DFT results

In2SeS, nanosheet, +1.5% biaxial strain in its plane / PBE / electron effective mass 0.20 m₀